First-principles data

1. a 4-atom Sn cluster on Ag(111), unreacted with the surface: PBEsol (remark: the same calculation in r2SCAN+rVV10 missed its lab check) energy of the heaped or upright form relative to the flat-lying form 0.75 eV
2. Mo3Al in Pm-3n, Ga on Al's site: r²SCAN partial charge on gallium from Bader analysis -0.33 e, local magnetic moment on Ga 0 μB, trace of the relaxation volume tensor -0.3 Å³, minimum Ga-Mo distance 2.77 Å
3. the second intermediate in the aqueous cleavage of the Si-N bond of Si(NHSiH3)2(NH2)-NHSiH3 (a cluster model of silicon nitride) by H2F3⁻, 3 further explicit waters, etchant at 1 mol/L, associative path; at this point: adduct: ωB97M-V/SMD//B3LYP-D4 Wiberg bond index of the Si–N bond to the leaving group 0.81, q_IAO(central Si) 1.75 e, intrinsic atomic orbital (IAO) charge of the departing nitrogen -1.17 e, Si-F WBO (newly formed bond) 0.44
4. aqueous cleavage of the Si-O bond of SiF-O at a corner of the prism Si6O9, on the edge between its two triangles, whose other corners bear H (a cluster model of SiO2) by acid hydrolysis with H3O⁺, 3 additional explicit H₂O, etchant at 1 mol L⁻¹, associative reaction path: LC-ωPBE-D3(BJ)/SMD//B3LYP-D4 (remark: this method missed its lab check; in ωB97M-V/SMD it lies below a neighboring minimum, so is no barrier from that side; probably too high, as the hydronium must stay beside the bond) ΔG(separated reactants → H-transfer TS3) at 25 °C 89.4 kJ/mol
5. reaction Si3H8* + Cl* → SiH3SiH2SiH2* + HCl* on Si-terminated CoSi2(111) precovered with 9.0 Cl per nm², simulation cell of 1.12 nm² in the surface plane: RPBE//rev-vdW-DF2 (remark: the surface itself rearranges; the layer rearranges into a higher form than its reference, and a lower one may exist; the barrier may be too high, as the path starts above the reactants' lowest state; may include a further rebuilding of the surface; a lower path may have been missed; only an estimate, as no saddle converged) ΔE‡ from the separately adsorbed reactants 4.68 eV, activation barrier for the back reaction starting from separately adsorbed products 3.35 eV
6. amorphous ternary oxide containing gallium and zinc in a mole ratio of 1 to 1, Zn atom (bonded to 4 O; 3.90 Å from the defect) (the lower in coupling of 2 such) at an O vacancy (charge 0; the missing O was bonded to 1 Ga and 3 Zn; nearest metals Zn at 1.4 Å, Zn at 1.8 Å, Zn at 2.1 Å, Ga at 2.2 Å and Ga at 3.5 Å): r²SCAN (remark: such values missed their lab check; a learned potential made the glass) nuclear quadrupole coupling constant C_Q of ⁶⁷Zn 23.0 MHz, asymmetry parameter η of the electric field gradient tensor 0.39
7. HfSiO4 in I41/amd, Al on Si's site next to Al on Si's site, charge -1, spin 1/2, about Cs symmetry, nucleus: Al with 4 O at 1.70 to 1.81 Å, part of the defect, 1.81 Å from the atom with the most spin: HSE06 (remark: this charge is never the stable one; the isotropic part lacks core polarization) ²⁷Al isotropic hyperfine coupling constant -21.3 MHz, b(²⁷Al) = (A_∥ − A_iso)/2 1.40 MHz
8. hydroxyl-terminated monoclinic HfO2(-111) with 2.3 terminal and 2.3 bridged OH per nm², band of the bend of OH bonded to two Hf (the 2nd highest in wavenumber of 3 such; one mode per cell) at the reacting site after the step O-H* + HfCl4 → O-HfCl3* + HCl, lateral cell size 1.3 nm²: rev-vdW-DF2 (remark: such values missed their lab check in r2SCAN+rVV10; the product may have lower forms) harmonic frequency 936 1/cm